Computed values

La₅PtGa₂ (Pbam, no. 55)
functional: r2SCAN
plasma energy ħω_p: 2.10 eV
root mean square (RMS) electron velocity on the Fermi surface: 2.12 ×10⁵ m/s
electrical resistivity times electron MFP: 25.6 ×10⁻¹⁶ Ω m²
lowest free-carrier plasma energy: 1.83 eV
plasma frequency along the direction where it is highest: 2.41 eV
best-axis ρλ: 18.9 ×10⁻¹⁶ Ω m²

RhCuSb6 (C2/m)
functional: r²SCAN+rVV10
DOS(EF): 0.41 per eV per atom

Mn₂TiGe (Fm3̄m, no. 225)
functional: r2SCAN
mean atoms-in-molecules (AIM) basin volume for Mn: 13.4 Å³
mean atoms-in-molecules (AIM) basin volume for Ti: 11.0 Å³
mean atoms-in-molecules (AIM) basin volume for Ge: 18.3 Å³

Ba₂CaAl₂As₄ (C2/m, no. 12)
functional: r²SCAN+rVV10
magnitude of CQ(Ca): 3.76 MHz
highest Ca NQR frequency: 0.806 MHz
zz component of the Al electric-field-gradient tensor in its principal axis system: -1.74 ×10²¹ V/m²
ηQ(Al): 0.27
magnitude of CQ(Al): 6.16 MHz
highest Al NQR frequency: 1.82 MHz

Fr₃Ag₂F₉ (P3̄m1, no. 164)
functional: r2SCAN
mean atoms-in-molecules (AIM) basin volume for Fr: 37.0 Å³
mean atoms-in-molecules (AIM) basin volume for Ag: 12.6 Å³
mean atoms-in-molecules (AIM) basin volume for F: 15.3 Å³

ThPb₃ (Pm3̄m, no. 221)
functional: r2SCAN
CIELAB lightness L*: 85
color coordinate a*: 3
CIE b*: -1
CIELAB chroma: 3

C₂₀H₂₄Mo₂N₂O₈ (P1̄, no. 2)
functional: r²SCAN+rVV10
number of electrons in occupied 2p states per N atom: 3.2
normalized first moment of the occupied N 2p projected density of states about the VBM: -5.16 eV
number of electrons in occupied 1s states per H atom: 0.6
normalized first moment of the occupied H 1s projected density of states about the VBM: -6.91 eV
number of electrons in occupied 4d states per Mo atom: 4.5
normalized first moment of the occupied Mo 4d projected density of states about the VBM: -1.92 eV

ordered Hf₀.₅Ti₂.₅Zn₂ (P4/mmm, no. 123)
functional: r2SCAN
number of electrons in occupied 5d states per Hf atom: 3.2
DOS-weighted average of E − EF over occupied Hf 5d states: -1.52 eV
number of electrons in occupied 3d states per Ti atom: 3.1
DOS-weighted average of E − EF over occupied Ti 3d states: -1.35 eV
number of electrons in occupied 3d states per Zn atom: 9.9
DOS-weighted average of E − EF over occupied Zn 3d states: -7.33 eV